| crystal | space group | case | functional | magnetic moment per atom [μ_B/atom] |
|---|---|---|---|---|
| Cs2 F5 Ni1 | P4/mmm, #123 | uniaxial [001] strain of -3.6% | PBEsol+SOC | 0.00 |